Simulation summary

cubic Ra₂SrMoO₆ in #225 was studied in DFT (r2SCAN), where its mass per unit volume equals 7.44 g/cm³ and its cohesive energy per atom equals 5.56 eV atom⁻¹.
Within DFT (r2SCAN), orthorhombic K₄PdPtTe₄ in #47 is found to have an E_f of -1.0 eV atom⁻¹.
trigonal calcium arsenide in #164 was studied in DFT (r2SCAN), where its mass per unit volume equals 3.16 g/cm³ and its cohesive energy per atom equals 3.76 eV atom⁻¹. Experiment gives Ca3As2 (phase not stated) a density of 3.031 g/cm³ (298 K).
Within DFT-PBE, tetragonal LaNiP in #109 is found to have a cell volume per atom of 19 Å³ per atom.
Within r2SCAN+rVV10, monoclinic B₃O₄Cl in #4 is found to have a net magnetization of 0.0 μB/atom.
Within DFT (r2SCAN), Sc3SiN in Pm-3m is found to have a mass per unit volume of 3.62 g/cm³, an E_hull (compound itself excluded from the hull) of 72 meV/atom, a cohesive energy per atom of 5.54 eV atom⁻¹ and a DOS at EF of 0.54 per eV per atom.
Within DFT (r2SCAN), hexagonal NiRh₂Sn₂ in #187 is found to have an E_f of -0.3 eV atom⁻¹.
double perovskite Ca₂FeWO₆ was studied in DFT (r2SCAN), where its E_f equals -2.7 eV atom⁻¹.
KPt3AlO8 in R-3m was studied in DFT (r2SCAN), where its cell volume per atom equals 15 Å³ per atom.
Within DFT (r2SCAN), rhombohedral Ba₃Al₅ in #166 is found to have a mass per unit volume of 3.90 g/cm³, an E_hull (compound itself excluded from the hull) of 19 meV/atom, a cohesive energy per atom of 3.29 eV atom⁻¹ and a DOS at EF of 0.34 per eV per atom.
Within r2SCAN+U, orthorhombic yttrium chromate(VI) in #21 is found to have a theoretical band-gap energy of 2.5 eV.
Within DFT-PBEsol, orthorhombic CaMg₉O₁₀ in #47 is found to have a mass per unit volume of 3.54 g/cm³.
Within r2SCAN+U, rhombohedral Rb₃Mo₂F₉ in #160 is found to have a mass per unit volume of 4.17 g/cm³ and an E_hull (compound itself excluded from the hull) of 56 meV/atom.
Within hybrid DFT (HSE06), ScTeI in Pmmn is found to have a theoretical band-gap energy of 1.4 eV.
FeNiSi2 in R3 was studied in DFT (r2SCAN), where its E_f equals -0.4 eV atom⁻¹.
Within r2SCAN with independent particles and G0W0's gap, KNH2 in P21/m (gap: G0W0, wavelength: 589, thickness: 500) is found to have a difference in optical absorption threshold between polarizations of 1.17 eV, an α(589 nm) of 0.00 per μm, an independent-particle electronic dielectric constant of 2.34 and a Vd of 47.7.
orthorhombic PdPtS₂ in #47 was studied in hybrid DFT (HSE06), where its theoretical minimum direct band gap equals 1.19 eV.
triclinic sodium manganese trifluoride in #1 (pair: Mn Na) was studied in a learned potential, in random cells that it relaxed and DFT didn't, where its MLIP ordering energy (MLIP-relaxed cells, no DFT relaxation) equals 32 meV/atom.
orthorhombic Ba₂Ge in #62 was studied in r2SCAN+rVV10, where its bulk elastic modulus equals 25 GPa.
tetragonal BaCu₂Si₂ in #139 was studied in DFT-PBE, where its net magnetization equals 0.0 μB/atom.
Within DFT-PBE, B20 rhodium germanide in #198 is found to have a bulk elastic modulus of 100 GPa.
Within r2SCAN+rVV10, orthorhombic CmBO₃ in #19 is found to have a maximum atomic magnetic moment μ_max of 6.35 μ_B, a magnetic polarization J of 0.00 T and an energy by which FM order is favored over the best competing order of -13.3 meV per magnetic atom.
Within r2SCAN+rVV10, CaAu2O4 in I41/a is found to have a net magnetization of 0.0 μB/atom.
Within DFT (r2SCAN), tetragonal RbZnAl₂P₃ in #131 is found to have a net magnetization of 0.0 μB/atom.